First-principles data

Calculations on an ultrathin sheet of Janus SnSSe (space group P3m1) (1 layer) with PBE+D3(BJ) (remark: doubtful) yield an ionization potential of 5.97 eV.
With HSE06@PBE, we obtain for a (001)-oriented surface of rutile hafnium oxide (4.9 Å film) an ionization potential of 6.05 eV.
With PBE, we obtain for a (11-20)-oriented surface of CdGa₄As₄Se (space group R3m) (4.1 Å film) an ionization potential of 5.33 eV.
With PBE+D3(BJ), we obtain for an ultrathin sheet of ZrPtSe₂Te₂ (space group Pm) (1 layer) (remark: doubtful) an ionization potential of 4.76 eV.
Calculations on the (11-20) surface of wurtzite AgBr (space group P63mc) (13.1 Å film) with PBE0+D3(BJ) yield an ionization potential of 7.39 eV. When AgBr (Fm-3m) is measured, the ionisation energy is 6 eV (photoemission threshold).
Calculations on an ultrathin sheet of HfSeTe (space group P3m1) (1 layer) with MS2 yield an ionization potential of 4.84 eV.
With PBE+D4, we obtain for the (11-20) surface of CdZnTe2 (space group P3m1) (6.8 Å film) an ionization potential of 5.41 eV.
Calculations on the (010) surface of MgCdZn2O4 (space group Cm) (5.0 Å film) with PBE+D3(BJ) yield an ionization potential of 5.63 eV.